Computed values

| Compound | Symmetry | Case | Method | Remark | Result |
|---|---|---|---|---|---|
| W2TiVO8 | Immm | -2.4% biaxial strain in the (001) plane | PET-OMat-S (machine-learned potential) | not the ground state; doubtful: it relaxed to a cell whose proportions differ from the given one's by over 8% | strain-induced change in total energy 22.55 meV atom⁻¹; ⟨σ∥⟩ (tension positive) -13.62 GPa |
| NiCu7 | #12 | under biaxial strain of +2.4% in the (001) plane | GFN1-xTB (tight binding) | - | strain-induced change in total energy 4.975 meV atom⁻¹; ⟨σ∥⟩ (tension positive) 2.067 GPa |
| Sb2SeTe2 | R3m | +2% uniaxial strain along [11-20], other dimensions held | PBE+D3(BJ) | - | strain-induced change in total energy 2.943 meV atom⁻¹; axial stress under uniaxial loading (tensile positive) 1.596 GPa |
| LaNbSe4 | #88 | under biaxial strain of -2% in the (001) plane | PET-MAD-S 1.6 (machine-learned potential) | - | strain-induced change in total energy 5.435 meV atom⁻¹; ⟨σ∥⟩ (tension positive) -1.534 GPa |
| ordered Zr0.5Ti0.5O2 | #8 | under biaxial strain of +2.4% in the (010) plane | GGA-PBEsol | - | strain-induced change in total energy 13.51 meV atom⁻¹; ⟨σ∥⟩ (tension positive) 6.549 GPa |
| ordered In0.8Ga0.2Bi | #160 | under biaxial strain of +2.25% in the (0001) plane | PBE+D3(BJ) | - | strain-induced change in total energy 7.366 meV atom⁻¹; ⟨σ∥⟩ (tension positive) 1.328 GPa |
| In2GaSb3 | Cc | -0.5% biaxial strain in the (010) plane | GGA-PBE | - | strain-induced change in total energy 0.411 meV atom⁻¹; ⟨σ∥⟩ (tension positive) -0.380 GPa |
| Ta2NbSi6 | #21 | under biaxial strain of +1% in the (001) plane | PET-OMat-S (machine-learned potential) | - | strain-induced change in total energy 3.183 meV atom⁻¹; ⟨σ∥⟩ (tension positive) 3.388 GPa |
| ordered W0.5Mo0.5S2 | - | 2D sheet, uniaxial Δa/a0 = -2%, with a the shortest lattice vector | Stillinger-Weber (force field) | - | strain-induced change in total energy 3.998 meV atom⁻¹; uniaxial stress (tension positive) -2.294 N/m |
| Co3NiCu2 | #8 | under uniaxial strain of -2% in the [010] direction | EAM (force field) | - | strain-induced change in total energy 2.874 meV atom⁻¹; axial stress under uniaxial loading (tensile positive) -4.259 GPa |
| ordered Si0.75Sn0.25 | #115 | under biaxial strain of +0.8% in the (001) plane | GGA-PBE | - | strain-induced change in total energy 1.124 meV atom⁻¹; ⟨σ∥⟩ (tension positive) 0.990 GPa |
| ordered GaP0.2As0.8 | #160 | under biaxial strain of +1% in the (0001) plane | GGA-PBE | - | strain-induced change in total energy 1.966 meV atom⁻¹; ⟨σ∥⟩ (tension positive) 1.459 GPa |
| FePt2Ni9 | P4/mmm | +3% biaxial strain in the (110) plane, other dimensions held | CHGNet 0.3.0 (machine-learned potential) | - | strain-induced change in total energy 22.92 meV atom⁻¹; ⟨σ∥⟩ (tension positive) 9.820 GPa |
| In2GaAlO6 | P-6m2 | -0.75% biaxial strain in the (0001) plane | GGA-PBE | - | strain-induced change in total energy 1.255 meV atom⁻¹; ⟨σ∥⟩ (tension positive) -2.344 GPa |
| CuCl2 | - | 2D sheet, uniaxial strain of -1.5% in the sheet plane, transverse to the shortest primitive vector | SevenNet-0 (machine-learned potential) | - | strain-induced change in total energy 0.218 meV atom⁻¹; uniaxial stress (tension positive) -0.112 N/m |
| ordered In0.75Ga0.25Se | #121 | under uniaxial strain of -1.5% in the [001] direction | GGA-PBEsol | - | strain-induced change in total energy 1.309 meV atom⁻¹; axial stress under uniaxial loading (tensile positive) -1.069 GPa |
| WPt3 | #139 | under biaxial strain of -1.5% in the (001) plane | EAM (force field) | - | strain-induced change in total energy 2.428 meV atom⁻¹; ⟨σ∥⟩ (tension positive) -1.695 GPa |
| Cd6S3SeTe2 | P3m1 | +4.5% biaxial strain in the (0001) plane | PET-MAD-S 1.6 (machine-learned potential) | - | strain-induced change in total energy 25.55 meV atom⁻¹; ⟨σ∥⟩ (tension positive) 2.960 GPa |
| TiSn2SSe5 | P3m1 | +3% uniaxial strain along [11-20] | LDA | - | strain-induced change in total energy 6.388 meV atom⁻¹; axial stress under uniaxial loading (tensile positive) 2.963 GPa |
| CdZn3STe3 | #6 | under biaxial strain of +2% in the (001) plane | Stillinger-Weber (force field) | - | strain-induced change in total energy 6.065 meV atom⁻¹; ⟨σ∥⟩ (tension positive) 1.731 GPa |
| LaScBiAlO6 | #146 | applied [11-20]–[1-100] shear of +1.8% | PET-OMAD-S (machine-learned potential) | - | strain-induced change in total energy 1.067 meV atom⁻¹; σ_shear 1.282 GPa |
| In2GaP2Sb | P3m1 | +3% shear strain between [0001] and [11-20] | GGA-PBEsol | - | strain-induced change in total energy 1.876 meV atom⁻¹; σ_shear 0.755 GPa |
| Cu3Sn | #194 | under biaxial strain of -2% in the (0001) plane | PET-OMat-S (machine-learned potential) | - | strain-induced change in total energy 5.525 meV atom⁻¹; ⟨σ∥⟩ (tension positive) -3.009 GPa |
| spinel CdIn2O4 | - | (001) in-plane biaxial strain of +2.4%, no out-of-plane cell relaxation | GGA-PBE | - | strain-induced change in total energy 12.68 meV atom⁻¹; ⟨σ∥⟩ (tension positive) 5.827 GPa |
| Ga7AlP3As5 | #8 | under uniaxial strain of -3% in the [001] direction | PET-OMAD-S (machine-learned potential) | - | strain-induced change in total energy 6.425 meV atom⁻¹; axial stress under uniaxial loading (tensile positive) -3.141 GPa |
| HfZr3O8 | P-4m2 | +2.25% biaxial strain in the (100) plane, other dimensions held | AM05 | - | strain-induced change in total energy 12.40 meV atom⁻¹; ⟨σ∥⟩ (tension positive) 7.474 GPa |
| CrB-type NdGa | - | under biaxial strain of -2% in the (010) plane | PET-OMat-S (machine-learned potential) | - | strain-induced change in total energy 5.667 meV atom⁻¹; ⟨σ∥⟩ (tension positive) -1.766 GPa |
| Al3P2As | Imm2 | +2.4% biaxial strain in the (001) plane | GFN1-xTB (tight binding) | - | strain-induced change in total energy 6.887 meV atom⁻¹; ⟨σ∥⟩ (tension positive) 2.081 GPa |
| GeSe | - | sheet, +1.5% biaxial strain in its plane | PET-OMat-S (machine-learned potential) | doubtful: it relaxed to a cell whose proportions differ from the given one's by over 8% | strain-induced change in total energy 2.788 meV atom⁻¹; mean in-plane stress (σxx + σyy)/2 (negative in compression) 0.660 N/m |
| 2H-SnS2 | - | under biaxial strain of -1.2% in the (0001) plane | r2SCAN+D3(BJ) | - | strain-induced change in total energy 3.611 meV atom⁻¹; ⟨σ∥⟩ (tension positive) -2.063 GPa |
| PtPdTe2Se2 | P3m1 | +2% uniaxial strain along [11-20] | PET-MAD-S 1.6 (machine-learned potential) | - | strain-induced change in total energy 2.578 meV atom⁻¹; axial stress under uniaxial loading (tensile positive) 1.786 GPa |
| TaNbO5 | #31 | (010) in-plane biaxial strain of +1.5%, no out-of-plane cell relaxation | PET-MAD-S 1.6+D3(BJ) (machine-learned potential) | - | strain-induced change in total energy 8.907 meV atom⁻¹; ⟨σ∥⟩ (tension positive) 6.639 GPa |